zircon-type YbPO₄; r2SCAN; spin magnetic moment of Yb 0.95 Bohr magnetons
monoclinic W₂YbKO₈ (space group #15); r²SCAN0 (remark: in its own antiferromagnetic order); net magnetization 0.0 μB/atom
Sm4GaSbS9 (space group Aea2); PBE; E_f -1.6 eV atom⁻¹
InCl3 (space group C2/m); RPBE; E_f -1.1 eV atom⁻¹; vs expt.: formation enthalpy -128.4 kcal/mol (298 K)